Calculated properties

## Ge, complex formed by substitutional Si and substitutional In (SiGe–InGe), expt. lattice, Q = -1
r2SCAN results
average Bader charge of 3 Ge atoms 3.0 Å from the defect center: -0.11 e
average Bader charge of 3 Ge atoms 3.2 Å from the defect center: -0.12 e
average Bader charge of 5 Ge atoms 4.1 Å from the defect center: 0.00 e
average Bader charge of 2 Ge atoms 4.2 Å from the defect center: 0.00 e
average Bader charge of 3 Ge atoms 5.0 Å from the defect center: 0.00 e

## bare Si0.5Ge0.5(100) in the p(2×2) buckled-dimer reconstruction, surface Ge atom (bonded to 2 Si and Ge, and to Al of the adsorbate; 0.4 Å below the adsorbate-free surface's top heavy atom) beside reacted AlMe2Cl (split into CH3AlCl (on Ge and Si) and CH3 (on Si)), adsorption density 0.82 nm⁻²
r2SCAN on r2SCAN+rVV10 geometries results
remark: one random arrangement of the alloy; other products may be lower
ground-state Bader charge of Ge: -0.78 e
Ge Bader charge (core-hole state, incl. hole charge): -1.12 e